First-principles data

Within HSE, ordered PbSe0.75Te0.25 [P2_1/m] is found to have a formation energy of -0.57 eV/atom.
Within r2SCAN+D3(BJ), Br1 I1 S2 Sc2 [Pmm2] is found to have a length of lattice vector a of 3.825 Å, a unit cell dimension b of 5.076 Å and a c-axis length of 8.474 Å.
Within GGA-PBEsol, a (100) slab of Ir1 Si3 Y1 [I4mm] (8.3 Å film) is found to have a workfunction of 4.31 eV.
Within r²SCAN, Al substituting for Ge in SrCo3Ge2 [P6/mmm] (1 in 12) is found to have a density of states within about 0.4 eV of the Fermi energy of 0.804 states/eV per atom.
Within HSEsol, a (0001) slab of Au3 In3 Sb1 [R-3] (11.2 Å film) is found to have a workfunction of 4.31 eV.
Within r²SCAN, a (100) slab of Cu2 O1 [Cmcm] (7.4 Å film) is found to have a surface formation energy of 0.51 J/m2.
A (010) slab of C4 Hf2 Nb1 V1 [C2/m] (4.7 Å film) was studied in r²SCAN, where its workfunction equals 3.81 eV.
Titanium on the vanadium site (Ti_V) (site 2 of 2) in Hf1 Mo1 O10 V2 [Pmn2_1] (1 in 4) was studied in HSE (remark: doubtful), where its cell spin magnetic moment equals 1 μ_B.